{"compound": "Rb2AgAuCl6", "space_group": "I4/mmm", "method": "r2SCAN+rVV10", "distance to the next valence band [eV]": 1.32}
{"compound": "La2RaH8", "space_group": "Immm", "method": "r²SCAN", "distance to the next valence band [eV]": 0.68}
{"compound": "SrZn(SeO3)2", "space_group": "P21/c", "method": "r²SCAN", "distance to the next valence band [eV]": 0.00}
{"compound": "In3AgP2Se2", "space_group": "P-4m2", "method": "r2SCAN+rVV10", "distance to the next valence band [eV]": 0.00}
{"compound": "Na3MgC2O6Cl", "space_group": "Fd-3", "method": "r²SCAN", "distance to the next valence band [eV]": 0.00}
{"compound": "AuKTe", "space_group": "Pmma", "method": "r2SCAN+rVV10", "distance to the next valence band [eV]": 0.44}
{"compound": "CuLaTeSe", "space_group": "P2_1/c", "method": "r2SCAN+rVV10", "distance to the next valence band [eV]": 0.00}
{"compound": "K2PtN4O8Cl2", "space_group": "P2_1/c", "method": "r²SCAN", "distance to the next valence band [eV]": 0.00}
{"compound": "AlAcBaS4", "space_group": "P2_1/m", "method": "r2SCAN+rVV10", "distance to the next valence band [eV]": 0.25}
{"compound": "AgRhS2", "space_group": "P21/m", "method": "r²SCAN", "distance to the next valence band [eV]": 0.02}
{"compound": "RaSeCl", "space_group": "Immm", "method": "r2SCAN+rVV10", "distance to the next valence band [eV]": 0.02}
{"compound": "anatase hafnia", "method": "r²SCAN", "distance to the next valence band [eV]": 0.00}